Calculated properties

MoP in P-6m2, hexagonal, vacancy-mediated migration of tin, Mo-site substitutional–vacancy pair, vacancy also on the Mo site / PBEsol on r2SCAN geometries (remark: the same calculation in r2SCAN missed its lab check; a structure wasn't relaxed in its final electronic state; an upper bound) / diffusion activation energy at constant vacancy concentration 3.38 eV
AlRh in Pm-3m, cubic, vacancy-mediated migration of iridium, Rh-site substitutional–vacancy pair, vacancy also on the Rh site / optB86b-vdW on r2SCAN geometries (remark: the same calculation in r2SCAN missed its lab check) / diffusion activation energy at constant vacancy concentration 3.95 eV
MoSi2 in I4/mmm, tetragonal, vacancy-mediated migration of gallium, Si-site substitutional–vacancy pair, vacancy also on the Si site / r2SCAN meta-GGA (remark: this method missed its lab check; may not be converged with the cell's size) / diffusion activation energy at constant vacancy concentration 0.79 eV
W2C in P-31m, trigonal, vacancy-mediated migration of zirconium, W-site substitutional–vacancy pair, vacancy also on the W site / PBEsol on r2SCAN geometries (remark: the same calculation in r2SCAN missed its lab check) / diffusion activation energy at constant vacancy concentration 3.14 eV
TiN in Fm-3m, cubic, vacancy-mediated migration of potassium, Ti-site substitutional–vacancy pair, vacancy also on the Ti site / RPBE on r2SCAN geometries (remark: the same calculation in r2SCAN missed its lab check) / diffusion activation energy at constant vacancy concentration 3.19 eV
RuSi in Pm-3m, cubic, vacancy-mediated migration of palladium, Ru-site substitutional–vacancy pair, vacancy also on the Ru site / r2SCAN meta-GGA (remark: this method missed its lab check; may not be converged with the cell's size; an upper bound) / diffusion activation energy at constant vacancy concentration 3.54 eV
CoSi2 in Fm-3m, Ca migration by the vacancy mechanism, on Si's site, paired with a vacancy of Si / PBEsol on r2SCAN geometries (remark: the same calculation in r2SCAN missed its lab check; an upper bound) / diffusion activation energy at constant vacancy concentration 0.15 eV
WSi2 in I4/mmm, Rh migration by the vacancy mechanism, on Si's site, paired with a vacancy of Si / RPBE on r2SCAN geometries (remark: the same calculation in r2SCAN missed its lab check; may not be converged with the cell's size; an upper bound) / diffusion activation energy at constant vacancy concentration 0.51 eV
RhSi in Pnma, orthorhombic, vacancy-mediated migration of chromium, Rh-substitutional, in a pair with V_Rh, axes chosen so that c > a > b / r2SCAN meta-GGA (remark: this method missed its lab check; an upper bound) / diffusion activation energy at constant vacancy concentration 2.88 eV
Al3Ni2 in P-3m1, trigonal, vacancy-mediated migration of cobalt, Ni-site substitutional–vacancy pair, vacancy also on the Ni site / PBEsol on r2SCAN geometries (remark: the same calculation in r2SCAN missed its lab check) / diffusion activation energy at constant vacancy concentration 2.75 eV
NbC in Fm-3m, cubic, vacancy-mediated migration of tin, Nb-site substitutional–vacancy pair, vacancy also on the Nb site / optB86b-vdW on r2SCAN geometries (remark: the same calculation in r2SCAN missed its lab check; an upper bound) / diffusion activation energy at constant vacancy concentration 4.84 eV
TiSi2 in Fddd, orthorhombic, vacancy-mediated migration of bismuth, substitutional on the Si site, paired with V_Si, lattice parameters a < b < c / r2SCAN meta-GGA (remark: this method missed its lab check) / diffusion activation energy at constant vacancy concentration 0.44 eV
Al2Cu in I4/mcm, tetragonal, vacancy-mediated migration of iridium, initial configuration Ir on Al site plus V(Al), ground-state pair has Ir shifted to the Cu site / PBEsol on r2SCAN geometries (remark: the same calculation in r2SCAN missed its lab check; a lower, disordered structure isn't counted) / diffusion activation energy at constant vacancy concentration 0.79 eV
AlV2C in P63/mmc, hexagonal, vacancy-mediated migration of tungsten, Al-site substitutional–vacancy pair, vacancy also on the Al site / RPBE on r2SCAN geometries (remark: the same calculation in r2SCAN missed its lab check) / diffusion activation energy at constant vacancy concentration 1.36 eV
Al3Ti in I4/mmm, tetragonal, vacancy-mediated migration of yttrium, Al-site substitutional–vacancy pair, vacancy also on the Al site / r2SCAN meta-GGA (remark: this method missed its lab check) / diffusion activation energy at constant vacancy concentration 1.14 eV
AlRu in Pm-3m, cubic, vacancy-mediated migration of rhenium, initial configuration Re on Ru site plus V(Ru), ground-state pair has Re shifted to the Al site / RPBE on r2SCAN geometries (remark: the same calculation in r2SCAN missed its lab check; an upper bound) / diffusion activation energy at constant vacancy concentration 2.00 eV